## bare Ru(0001) surface, reaction Ru(tmm)(CO)3 → C7H5O3Ru* + H* (by C-H scission; Ru(tmm)(CO)3 = tricarbonyl(trimethylenemethane)ruthenium) at a full inhibitor layer of methanethiol (bound by MeSH → CH3S* + ½ H2; 6.3 per nm²), less one molecule per cell,, lateral cell area 1.57 nm², under 10 Pa of gas
transition-state theory on rev-vdW-DF2//r2SCAN+rVV10 results
remark: not checked against measurements; an unconfirmed saddle; the inhibitors move aside, over an unknown barrier; with estimated vibrations
Arrhenius activation energy of the reaction from the adsorbed state (250 °C): 0.72 eV
log10 of the rate constant of the reaction from the adsorbed state in s⁻¹ (250 °C): 5.5
log10 of the reaction probability per collision (250 °C): -8.5

## bare Cu(111) surface, reaction Ru(EtCp)2 → C14H17Ru* + H* (by C-H scission; Ru(EtCp)2 = bis(ethylcyclopentadienyl)ruthenium) at a full inhibitor layer of methanethiol (bound by MeSH → CH3S* + ½ H2; 6.1 per nm²), lateral cell area 1.48 nm², under 10 Pa of gas
transition-state theory on r2SCAN+rVV10 results
remark: not checked against measurements; an unconfirmed saddle; with estimated vibrations
Arrhenius activation energy of the reaction from the adsorbed state (250 °C): 2.07 eV
log10 of the prefactor of the reaction from the adsorbed state in s⁻¹ (250 °C): 13.9
log10 of the rate constant of the reaction from the adsorbed state in s⁻¹ (250 °C): -6.1
log10 of the reaction probability per collision (250 °C): -18.1

## amorphous Si3N4 with 4.3 NH2 and 4.3 NH per nm², reaction N-H* + Ru(tmm)(CO)3 → N-Ru(CO)3(tmm·H)* (Ru(tmm)(CO)3 = tricarbonyl(trimethylenemethane)ruthenium) at a full inhibitor layer of CF3COOH (bound by CF3COOH + NH2* → C2O2F3* + NH3; 3.4 per nm²), less one molecule per cell,, 1.16 nm² cell, gas at 10 Pa
transition-state theory on rev-vdW-DF2//r2SCAN+rVV10 results
remark: not checked against measurements; from a constrained structure, not a true saddle; its edge-sharing tetrahedra may be unusually reactive; one patch of a glass that a learned potential made; the slab has a lower form; the true top may be higher; with estimated vibrations
Arrhenius activation energy of the reaction from the adsorbed state (250 °C): 1.20 eV
log10 of the rate constant of the reaction from the adsorbed state in s⁻¹ (250 °C): 1.6
log10 of the reverse rate constant in s⁻¹ (250 °C): 8.5
log10 of the forward rate per site in s⁻¹, ignoring the reverse reaction (250 °C): -7.0

## amorphous HfO2 with 6.7 OH per nm², reaction Hf(NMe2)4 → HfC8H24N4(H)* (in which the surface's O-H bond parts, with what it took from the surface in brackets; Hf(NMe2)4 = tetrakis(dimethylamido)hafnium) at a full inhibitor layer of hexafluoroacetylacetone (enol) (bound by Hhfac + OH* → C5HO2F6* + H2O; 2.5 per nm²), 1.19 nm² cell, gas at 10 Pa
transition-state theory on r2SCAN+rVV10 results
remark: not checked against measurements; an unconfirmed saddle; one patch of a glass that a learned potential made; with estimated vibrations
Arrhenius activation energy of the reaction from the adsorbed state (250 °C): 0.66 eV
log10 of the prefactor of the reaction from the adsorbed state in s⁻¹ (250 °C): 8.7
log10 of the rate constant of the reaction from the adsorbed state in s⁻¹ (250 °C): 2.3
log10 of the forward rate per site in s⁻¹, ignoring the reverse reaction (250 °C): -7.2

## OH-terminated amorphous Al2O3 (7.2 OH nm⁻²), reaction O-H* + MoCl5 → O-MoCl4* + HCl at a full inhibitor layer of benzotriazole (bound by benzotriazole + OH* → C6H4N3* + H2O; 3.6 per nm²), less one molecule per cell,, lateral cell area 1.11 nm², under 10 Pa of gas
transition-state theory on optB88-vdW//r2SCAN+rVV10 results
remark: not checked against measurements; from a constrained structure, not a true saddle; one patch of a glass that a learned potential made; the slab has a lower form; the true top may be higher; with estimated vibrations
Arrhenius activation energy of the reaction from the adsorbed state (400 °C): 1.13 eV
log10 of the rate constant of the reaction from the adsorbed state in s⁻¹ (400 °C): 4.1
log10 of the reaction probability per collision (400 °C): -2.8

## bare NiSi(010), in the setting Pnma, whose b is the shortest axis, reaction MoCl5 → MoCl4* + Cl* at a full inhibitor layer of aniline (bound by aniline → C6H6N* + H*; 2.7 per nm²), 1.13 nm² cell, gas at 10 Pa
transition-state theory on optB88-vdW//r2SCAN+rVV10 results
remark: not checked against measurements; an unconfirmed saddle; the slab has a lower form; with estimated vibrations
Arrhenius activation energy of the reaction from the adsorbed state (400 °C): 0.38 eV
log10 of the rate constant of the reaction from the adsorbed state in s⁻¹ (400 °C): 10.4
log10 of the reverse rate constant in s⁻¹ (400 °C): 10.8
log10 of the forward rate per site in s⁻¹, ignoring the reverse reaction (400 °C): 4.1

## bare Mo(110) surface, reaction [O]* + Ru(tmm)(CO)3 → [O]Ru(tmm)(CO)2* + CO (Ru(tmm)(CO)3 = tricarbonyl(trimethylenemethane)ruthenium) at a full inhibitor layer of acetic acid (bound by AcOH → C2H3O* + O* + ½ H2; 3.9 per nm²), less one molecule per cell,, lateral cell area 1.54 nm², under 10 Pa of gas
transition-state theory on optB88-vdW//r2SCAN+rVV10 results
remark: not checked against measurements; from a constrained structure, not a true saddle; the top may be a constrained point on the way into the layer; with estimated vibrations
Arrhenius activation energy of the reaction from the adsorbed state (250 °C): 0.79 eV
log10 of the rate constant of the reaction from the adsorbed state in s⁻¹ (250 °C): 5.5
log10 of the reverse rate constant in s⁻¹ (250 °C): 1.2
log10 of the forward rate per site in s⁻¹, ignoring the reverse reaction (250 °C): -3.3

## methylated a-SiO2 slab modeling SiOCH, bearing 2.8 Si-CH3 groups and 1.4 OH groups per nm², reaction C2H3O2* + H2O → AcOH + OH* at a full inhibitor layer of acetic acid (bound by AcOH + OH* → C2H3O2* + H2O; 0.7 per nm²), lateral cell area 1.45 nm², under 10 Pa of gas
transition-state theory on HSE06-D3(BJ)//r2SCAN+rVV10 results
remark: r2SCAN+rVV10 missed its lab check on layers' densities and losses; one patch of a glass that a learned potential made; the slab may have a lower form
Arrhenius activation energy of the reaction from the adsorbed state (250 °C): 0.46 eV
log10 of the rate constant of the reaction from the adsorbed state in s⁻¹ (250 °C): 5.7
log10 of the reverse rate constant in s⁻¹ (250 °C): 6.9
log10 of the reaction probability per collision (250 °C): -5.7